Simulation summary

WC run on tetragonal Sr2Pt4AgSb3 (P-4m2, #115), -4.5% strain applied along the [001] axis finished: N(E) within ~0.2 eV of EF = 0.382 states/eV per atom